DFT results

* Si2 Ta1 (P6222), randomly placed Ta vacancies, Ta-site fraction 10%, overall site fraction 3.2/100: DFT-PBEsol shortest distance from Ta to the nearest Ta 3.15 Å, shortest distance from Ta to the nearest Si 2.56 Å, shortest distance from Si to the nearest Si 2.44 Å
* N1 Ta1 (P-6m2), randomly placed Ta vacancies, Ta-site fraction 24%, overall site fraction 11.8/100: DFT-PBEsol (remark: a cell changed shape, which a film might not allow) shortest distance from Ta to the nearest Ta 2.70 Å, shortest distance from Ta to the nearest N 1.85 Å, shortest distance from N to the nearest N 2.41 Å